Calculated properties

(101)-oriented α-cristobalite SiO2 with a single-silanol surface concentration of 4.9 × 10¹⁴ cm⁻², O atom (in C2H6GaO; bonded to H and Ga; accepting an H bond from O) of the adsorbed product of the step O-GaEt2* + H2O → O-GaEt(OH)* + C2H6 (earlier: GaEt3 binds at O-H and loses Et as C2H6), surface concentration Γ = 0.61 nm⁻² by r2SCAN on r2SCAN+rVV10 geometries (remark: the product may have lower forms) → Bader charge of O (ground state) -1.27 e, Bader charge of O (with the core hole, counting its charge) -0.75 e, adsorbate's gain of Bader electrons with the core hole (which overstates the charge transfer) 0.15